NiVF6 in R-3
functional: r2SCAN+U
degree of cancellation of the positive thermal expansivity contribution by negative-γ phonon modes at room temperature (Hubbard-corrected r2SCAN): 0.00 %
αV/3 (r2SCAN+U, full QHA, 300 K): 24.6 ×10⁻⁶ K⁻¹
highest linear CTE in any direction (r2SCAN+U, 300 K): 39.1 ×10⁻⁶ K⁻¹
minimum directional thermal expansion coefficient at room temperature (r2SCAN+U): -2.7 ×10⁻⁶ K⁻¹
coefficient of linear thermal expansion α along the lowest-expansion axis (300 K, r²SCAN+U): -2.7 ×10⁻⁶ K⁻¹